Formula, Symmetry, Theory, Electron effective mass [m_0]
tetragonal Sr3Ti2SnO9, P4/mmm, PBEsol, 0.61